According to HSEsol, a sheet of Sb2Te3 (+1.5% biaxial strain in its plane) has an electron affinity of 4.7 eV. At the GGA-PBEsol level, a sheet of GaSe shows an electron affinity of 3.8 eV. At the PBE0@PBE level, a nanosheet of As4Bi2Se6Te3 shows an electron affinity of 4.4 eV. According to rVV10, a nanosheet of MoS6W2 (+1% biaxial strain in its plane) has an electron affinity of 4.2 eV.